First-principles data

Crystal & Symmetry & Theory & Enthalpy of formation [eV atom⁻¹] \\
\hline
Mn5VCl12 & C2/m & r2SCAN+U+rVV10 & -1.63 \\